Computed values

Within DFT-r2SCAN, Y2CrO6 [P21/m] is found to have a formation energy with respect to competing phases of -35 meV per atom.
Ti₃Co₄Be₇Si [Fm3̄m, No. 225] was studied in DFT-r2SCAN, where its formation energy with respect to competing phases equals -1 meV per atom and its N(E_F) equals 0.36 per eV per atom.
Ag₁₆Cd₇Mn₂Sn₇Te₂₄S₆I₂ [Cm, No. 8] was studied in r2SCAN+rVV10, where its formation energy with respect to competing phases equals 75 meV per atom and its atomisation energy per atom equals 2.96 eV atom⁻¹.
Sr₃N₂H₄ [C2/m, No. 12] was studied in DFT-r2SCAN, where its formation energy with respect to competing phases equals 41 meV per atom.
Within r2SCAN+D4, LaSiC₆ [P6/mmm, No. 191] is found to have a formation energy with respect to competing phases of 19 meV per atom and a N(E_F) of 0.24 per eV per atom.
TlAgCdTe₂ [Pnma, No. 62] was studied in r2SCAN+rVV10 (remark: with spin-orbit coupling), where its formation energy with respect to competing phases equals 33 meV per atom.
CaEr₃Ir₇Si₇ [P4/nmm, No. 129] was studied in DFT-r2SCAN, where its formation energy with respect to competing phases equals 8 meV per atom.
NaGdGe₃₀Te₂₄Se₈ [Cm, No. 8] was studied in r2SCAN+rVV10 (remark: with spin-orbit coupling), where its formation energy with respect to competing phases equals 67 meV per atom.
Within DFT-r2SCAN, Ba₇PdIr₈F₄₈ [P1, No. 1] (remark: with spin-orbit coupling) is found to have a formation energy with respect to competing phases of 32 meV per atom.
Within DFT-r2SCAN, Ti9C7Bi2 [P-3m1] (remark: with spin-orbit coupling) is found to have a formation energy with respect to competing phases of 74 meV per atom.
Bi3Sb5O12 [I-43m] was studied in r2SCAN+rVV10 (remark: with spin-orbit coupling), where its formation energy with respect to competing phases equals 61 meV per atom.
CuIn2Al2F15 [P-1] was studied in r2SCAN+rVV10, where its formation energy with respect to competing phases equals 13 meV per atom.
Within DFT-r2SCAN, HoIrSb [P6̄2m, No. 189] is found to have a formation energy with respect to competing phases of 25 meV per atom and a N(E_F) of 0.51 per eV per atom.
Within DFT-r2SCAN, PdBiSb [P2₁3, No. 198] (remark: with spin-orbit coupling) is found to have a formation energy with respect to competing phases of 45 meV per atom.
Hf₂ZrTiWC₅ [P6₃mc, No. 186] was studied in DFT-r2SCAN (remark: with spin-orbit coupling), where its formation energy with respect to competing phases equals 52 meV per atom.
Within r2SCAN+rVV10, CaPbN [P4/nmm, No. 129] is found to have a formation energy with respect to competing phases of 29 meV per atom and a N(E_F) of 0.29 per eV per atom.
Ca₂Cu₆Pt₇AuO₂₄ [P1̄, No. 2] was studied in r2SCAN+U, where its formation energy with respect to competing phases equals 56 meV per atom.
Within r2SCAN+rVV10, Cs₃Sc₈Zr₄O₈N₈ [Cm, No. 8] is found to have a formation energy with respect to competing phases of 35 meV per atom, an atomisation energy per atom of 6.57 eV atom⁻¹ and a N(E_F) of 0.12 per eV per atom.
LaHfTaO₆ [P2₁2₁2₁, No. 19] was studied in DFT-r2SCAN, where its formation energy with respect to competing phases equals 6 meV per atom.
LaInBi [P4/nmm, No. 129] was studied in r2SCAN+rVV10, where its formation energy with respect to competing phases equals 43 meV per atom and its N(E_F) equals 0.36 per eV per atom.
TiTa₁₁WSi₃B₁₄ [Pmmn, No. 59] was studied in DFT-r2SCAN, where its formation energy with respect to competing phases equals 12 meV per atom.
Within DFT-r2SCAN, TlCu₇Pd₂₄S₁₄ [Cm, No. 8] (remark: with spin-orbit coupling) is found to have a formation energy with respect to competing phases of 42 meV per atom.
Within DFT-r2SCAN, AgOsO3 [F-43m] is found to have a formation energy with respect to competing phases of 36 meV per atom and a N(E_F) of 0.22 per eV per atom.
PbZr₂O₆ [P2₁/c, No. 14] was studied in DFT-r2SCAN, where its formation energy with respect to competing phases equals 26 meV per atom.
Mg2Sc2O5 [Cmcm] was studied in DFT-r2SCAN, where its formation energy with respect to competing phases equals 73 meV per atom.
Within DFT-r2SCAN, Li₃InV₂O₈ [R3, No. 146] is found to have a formation energy with respect to competing phases of 42 meV per atom.
Within DFT-HSE06, Li₁₀BaLa₄Al₄SiO₂₀ [Cm, No. 8] is found to have a formation energy with respect to competing phases of 38 meV per atom.
Cu₁₆CdGa₁₅Se₁₆S₁₅At [P1, No. 1] was studied in r2SCANh, where its formation energy with respect to competing phases equals 24 meV per atom.
Cs₃Co₂NbN₄ [P1̄, No. 2] was studied in DFT-r2SCAN, where its formation energy with respect to competing phases equals 89 meV per atom.
Zn₂Be₈Se₇S₃ [P1, No. 1] was studied in r2SCAN+rVV10, where its formation energy with respect to competing phases equals 26 meV per atom.
Cu2MgTiTe4 [P-42m] was studied in r2SCAN+rVV10, where its formation energy with respect to competing phases equals 45 meV per atom.
Within DFT-HSE06, Ag₂₄(AsO₄)₇(PO₄) [R3, No. 146] is found to have a formation energy with respect to competing phases of 5 meV per atom.